Simulation summary

1. Ti in P63/mmc, Ir on Ti's site at the I2 stacking fault on (0001): RPBE on r2SCAN geometries (remark: not checked against measurements) segregation energy at the site closest to the fault plane (negative = bound) -0.119 eV, ΔE_seg (most favorable site near the fault, negative = segregation favored) -0.192 eV
2. boron monoarsenide (BAs) in F-43m, substitutional C solute on the As site at a coherent (111) twin boundary, rotation-type twin, total supercell charge -1: PBEsol on rescaled r2SCAN geometries (VASP) (remark: not checked against measurements; uncertain by about 0.005 eV from the potential step across the fault) dopant segregation energy at the site closest to the fault plane, taken from the side of the polar fault with the lower dopant energy, negative values meaning segregation is favored 0.097 eV, dopant segregation energy at the most favorable site near the fault, taken from the side of the polar fault with the lower dopant energy, negative values meaning segregation is favored 0.015 eV
3. hafnium(III) nitride (HfN) in Fm-3m, B_N at the (111) CTB with a cation twin plane: DFT-r2SCAN (remark: not checked against measurements; the reference site may not be converged) segregation energy at the site closest to the fault plane (negative = bound) 0.181 eV, ΔE_seg (most favorable site near the fault, negative = segregation favored) -0.023 eV, change in fault energy per 1% of sites, estimated for a dilute random solid solution 9.7 mJ/m²
4. aluminium nitride (AlN) in F-43m, substitutional Ti on the Al site at the (111) intrinsic stacking fault, charge state +1: r2SCAN (VASP) (remark: not checked against measurements; uncertain by about 0.02 eV from the potential step across the fault) dopant segregation energy at the site closest to the fault plane, taken from the side of the polar fault with the lower dopant energy, negative values meaning segregation is favored 0.233 eV, dopant segregation energy at the most favorable site near the fault, taken from the side of the polar fault with the lower dopant energy, negative values meaning segregation is favored 0.015 eV
5. δ-Ni2Si(100) slab in which one Ni atom 0.7 Å below the Ni-terminated surface is replaced by Nb, indexed with b < a < c: BEEF-vdW on rescaled rev-vdW-DF2 geometries (remark: the same calculation in rev-vdW-DF2 missed its lab check on pure metals; a host atom moved far off its site; reference state: a whole plane shifted sideways, so it may depend on the slab's size) E_segr from a like site at 3.8 Å depth to this site (negative if exothermic) 0.21 eV
6. CdSe in P63mc, interstitial Cu at the I2 stacking fault on (0001), charge +1: PBEsol on rescaled r2SCAN geometries (VASP) (remark: not checked against measurements; uncertain by about 0.01 eV from the potential step across the fault) minimum segregation energy over sites in the planar fault, for the side of the polar fault on which the defect has the lower energy, negative if bound to the fault 0.000 eV